Calculated properties

Ir7Cr3 in #38 by r2SCAN → G 171 GPa, elastic modulus 425 GPa
C15 Mg2La in #227 by r2SCAN → G 22 GPa, elastic modulus 54 GPa
rock salt lanthanum monotelluride in #225 by r²SCAN+rVV10 → G 24 GPa, elastic modulus 64 GPa
Ge3Te4 in #166 by r2SCAN → G 4 GPa, elastic modulus 12 GPa
Cu2WSe4 in I-42m by r²SCAN+rVV10 → G 19 GPa, elastic modulus 48 GPa
Zr4Tl2S in C2/m by r2SCAN → G 46 GPa, elastic modulus 120 GPa
RuYB2 in #62 by r2SCAN → G 115 GPa, elastic modulus 288 GPa
beta-copper tetraborate by r²SCAN+U → G 144 GPa, elastic modulus 356 GPa
Sc3S2 in #166 by r²SCAN+rVV10 → G 48 GPa, elastic modulus 122 GPa
Mg10SrLi2 in #69 by r2SCAN → G 15 GPa, elastic modulus 39 GPa
Ti6Ba7O19 in #12 by r2SCAN → G 47 GPa, elastic modulus 124 GPa
Sn3FeGe8Te12 in #1 by r²SCAN+rVV10 → G 21 GPa, elastic modulus 51 GPa